## C (Fd-3m), Ge on C's site next to N on C's site, charge 0, spin 1/2, about Cs symmetry, nucleus: C with 4 C at 1.49 to 1.55 Å, 1.49 Å from the atom with the most spin, mean of 2 alike
DD-PBE0 on HSE06 geometries results
isotropic ¹³C hyperfine coupling a: -24.4 MHz
axial ¹³C hyperfine coupling b (A∥ = a + 2b): 1.07 MHz
net spin on the atom (in its Voronoi cell): 0.000 electrons

## 3C-carborundum, Mn_Si, 3C polytype, charge 0, spin 3/2, about Cs symmetry, nucleus: C with 3 Si at 1.85 to 1.89 Å and 1 Mn at 1.97 Å, 1.97 Å from the atom with the most spin
r2SCAN on HSE06 geometries results
remark: in a test radical the isotropic part was over 25% off the all-electron value
isotropic ¹³C hyperfine coupling a: -12.3 MHz
axial ¹³C hyperfine coupling b (A∥ = a + 2b): -2.12 MHz